DFT results

When the reaction Ru(EtCp)2 → C14H17Ru* + H* (by C-H scission; Ru(EtCp)2 = bis(ethylcyclopentadienyl)ruthenium) at a full inhibitor layer of isopropanol (bound by iPrOH → C3H7O* + ½ H2; 3.8 per nm²) on Ru(0001) (clean surface) (1.57 nm² supercell, gas pressure 10 Pa) is calculated with transition-state theory on rev-vdW-DF2//r²SCAN+rVV10 (remark: not checked against measurements; an unconfirmed saddle; assumes that the H is carried off; the inhibitors move aside, over an unknown barrier; with estimated vibrations), the base-10 logarithm of the per-site net rate in s⁻¹ at 150 °C, assuming no competing reactions is -7.5, the base-10 logarithm of the per-site net rate in s⁻¹ at 250 °C, assuming no competing reactions is -6.4 and the base-10 logarithm of the per-site net rate in s⁻¹ at 350 °C, assuming no competing reactions is -5.6.

When In adatom on a free-standing 1H-MoS2 monolayer containing a single top-layer S vacancy is calculated with RPBE on r²SCAN+rVV10 geometries (remark: the same calculation in r2SCAN+rVV10 missed its lab check), the E_bind at the most favourable binding site, free-atom reference, positive when bound is 1.79 eV, the saddle-point energy for passing through, measured from the free-atom limit is 5.09 eV, the most favorable site energy, adatom on the perfect sheet as reference is -1.12 eV and the energy difference between the penetration transition state and an adatom on the pristine sheet, positive if the transition state is higher is 5.76 eV.

When fluorine incorporated in place of oxygen in an amorphous In-Zn-O network (In-to-Zn ratio of 5 to 1) (O site whose first shell was In at 2.08, 2.17, 2.28 and 2.29 Å, electron chemical potential at the CBM, atomic chemical potentials set by ½F2 and ½O2) is calculated with HSE06 (relaxed in HSE06) (remark: a learned potential made the glass; not checked against measurements; one site in one model), the energy of formation for charge state +1 is -1.48 eV.

When Rh on Al's site in alpha-Al2O3 (space group R-3c) (net spin 2 μB at charge -2 and 1 μB at charge -3) is calculated with hybrid DFT (HSE06) (remark: one charge is never the lowest (negative U)), the mass-weighted displacement ΔQ between charge states -2 and -3 is 7.80 amu^½ Å and the largest atomic displacement between the -2 and -3 charge states is 0.87 Å.